Computed values

* KNaZn3O4 in Cm, #8, (001)-plane biaxial strain: +2.25%: optB88-vdW calculated minimum direct band gap 1.326 eV
* cubic perovskite SrTaO3 in Pm-3m, #221, (110)-plane biaxial strain: +1.5%: LDA (VWN) density of states N(E) averaged over approximately EF ± 0.2 eV 0.233 states/eV per atom
* Na2BrI in P4/mmm, #123: r²SCAN0 calculated minimum direct band gap 6.076 eV
* Rb2KCu3Bi2 in R-3m, #166: r²SCAN+D3(BJ) (remark: doubtful: it includes the strain energy of another functional's geometry) ΔEf -0.11 eV per atom
* K6Fe2O5 in Cm, +0.8% uniaxial strain along [001]: DFT-r2SCAN cell volume per atom 19.9 A^3/atom
* MgFeC2O6 in R-3, #148: BLYP net magnetization 0.40 μB per atom
* Cs2H2Te in C2/c, #15, (010)-plane biaxial strain: -1%: DFT-PBEsol cell volume per atom 33.4 A^3/atom
* Cd3P2O8 in P-1, #2: DFT-r2SCAN speed of sound (shear waves, polycrystal) 2.118 km s⁻¹, Debye temperature ΘD from the average sound velocity 299.9 K
* Ca4TiN4 in P-1, #2, uniaxial strain ε = -1% along [001]: DFT-HSE06 calculated minimum direct band gap 2.634 eV
* Ba6Mn2N6O in R-3, #148: DFT-PBEsol C33 84.43 GPa, C44 23.98 GPa, largest local magnetic moment (spin contribution) 0.435 Bohr magnetons, Poisson's ratio (Hill) 0.278, longitudinal sound velocity vl (polycrystalline) 4.179 km s⁻¹, speed of sound (shear waves, polycrystal) 2.316 km s⁻¹
* Au8SF6 in R-3, #148: DFT-r2SCAN volumetric mass density 11.75 g/cc, unit-cell parameter a 9.247 Å, mean radius of the first coordination shell around the gold site 2.437 Å
* Mn2FeAl3 in P4/mmm, #123: BEEF-vdW density of states N(E) averaged over approximately EF ± 0.4 eV 0.822 states/eV per atom, largest local magnetic moment (spin contribution) 2.106 Bohr magnetons